Calculated properties

monoclinic ZrO2 [P21/c, no. 14], C–Ga complex (C_{O}–Ga_{Zr}), charge +2, spin 1/2, on the O site with 3 Zr at a mean 2.09 Å, about C1 symmetry, nucleus: Zr with 6 O at 2.02 to 2.28 Å and 1 C at 2.68 Å, 2.68 Å from the atom with the most spin / r2SCAN on HSE06 geometries (remark: the isotropic part is numerically unsure by about 3 MHz; the isotropic part lacks core polarization; in a test radical the isotropic part was over 25% off the all-electron value) / isotropic hyperfine parameter a for zirconium-91: -1.66 MHz